Calculated properties

According to PBEsol, La2AgAuSi2 in C2/m (remark: doubtful: the cell and its end members may not have kept one structure) has an enthalpy of mixing ΔH_mix from the P63/mmc end members LaAuSi and LaAgSi of 2.319 meV/atom.